Computed values

Compound, Symmetry, System, expt., Functional, Result
SnZn2SiP4, I-4, -, -, r2SCAN, pressure dependence ∂νi/∂P of the highest-frequency vibration 7.3 cm-1/GPa; γi of the highest-frequency mode 1.32; lowest Grüneisen parameter among modes from 50 cm-1 upward -0.6; volumetric elastic modulus 82 GPa
SnGeTe3, P-31m, -, -, r²SCAN+rVV10, root-mean-square displacement of Sn along one axis at 298 K 0.140 Å; root-mean-square displacement of Ge along one axis at 298 K 0.122 Å; root-mean-square displacement of Te along one axis at 298 K 0.133 Å
Be2NaRb3F8, P-3m1, electrons in the conduction band, -, HSE06 with spin–orbit coupling, 300 K Seebeck coefficient when doped to 1e+18 carriers per cubic centimeter -410 μV/K; 300 K Seebeck coefficient when doped to 1e+19 carriers per cubic centimeter -218 μV/K; 300 K Seebeck coefficient when doped to 1e+20 carriers per cubic centimeter -71 μV/K
ZnBeSi2P4, I-4, 300 K, -, r2SCAN, third-order force as a percentage of the second-order force for classical thermal displacements 14; percentage contribution of four-phonon processes to the scattering of heat-carrying phonons 5; wave-like tunneling share of κL in percent 0.00
layered LiRhO2, R-3m, holes, -, HSE06 with spin–orbit coupling, max. power factor/τ (T = 300 K) 31 ×10¹⁰ W/(m K² s); max. power factor/τ (T = 600 K) 46 ×10¹⁰ W/(m K² s); max. power factor/τ (T = 900 K) 48 ×10¹⁰ W/(m K² s)
AgBaTeF, P4/nmm, "Ag(3d) photoemission peak, reference: silver, in space group 225", -, r2SCAN, core-electron binding energy (CEBE) measured from the VB top 368.18 eV; core-level ΔEb -0.12 eV; ΔBE (initial-state contribution) -0.97 eV; BE shift due to core-hole screening 0.85 eV
ordered Mg0.25Cd0.75Te, Amm2, -, -, r2SCAN, Kurtz–Perry effective second-harmonic generation coefficient dKP 37.4 pm/V; largest nonlinear optical coefficient d with fundamental and second harmonic polarised in the same direction 52.2 pm/V; Miller's ratio 0.200 pm/V
Eu2RbBr5, I4/mcm, 300 K, -, r²SCAN+rVV10, grain-interior phonon thermal conductivity parallel to a at 100 nm grain size 0.75 W/(m K); intragranular κ_lat along the b axis (grain size 100 nm) 0.75 W/(m K); κL ∥ c (within one 100 nm grain) 0.29 W/(m K)
SrO3, Aea2, -, -, r2SCAN, enthalpy of formation -1.51 eV/atom
RhZrSb, F-43m, 600 K, -, r2SCAN, heat-carrier mean free path (median) 29 nm; median velocity of the phonons responsible for heat conduction 2.7 km s⁻¹; median τ of heat-carrying phonons 8.4 ps
ScCuBaTe3, Cmcm, -, -, r²SCAN and r²SCAN+rVV10, static relative permittivity 19.3
ZnS, P3m1, -, "ZnS (phase not stated): refractive index 2.37 (single value); ZnS (wurtzite, P63mc): size of the birefringence 0.004 (single crystal, at 1400 nm); ZnS (zincblende, F-43m): electronic permittivity 5", r2SCAN, electronic contribution to the dielectric constant 5.41; vibrational part of the static dielectric constant 3.07; n 2.33; Δn 0.009; optical reflectivity at photon energies below Eg 0.159; high-frequency polarizability α∞ 5.56 Å³ per formula unit
Zn2BaAs2, P-3m1, -, -, r2SCAN, average frequency weighted by the Ba partial VDOS 90 cm^-1; average frequency weighted by the Zn partial VDOS 123 cm^-1; average frequency weighted by the As partial VDOS 153 cm^-1
Pr4K5Si4O16F, I-4, -, -, r2SCAN, highest linear electro-optical (Pockels) coefficient 0.17 pm/V; (n³r)_max 0.95 pm/V; maximum n³r/ε with ε along the applied field 0.10 pm/V
NiSeO4·H2O, C2/c, -, -, r²SCAN+U, net spin moment 0.00 μB/atom
BaSe3, P-421m, electrons, -, r²SCAN with spin–orbit coupling, max. power factor/τ (T = 300 K) 12 ×10¹⁰ W/(m K² s); max. power factor/τ (T = 600 K) 32 ×10¹⁰ W/(m K² s); max. power factor/τ (T = 900 K) 50 ×10¹⁰ W/(m K² s)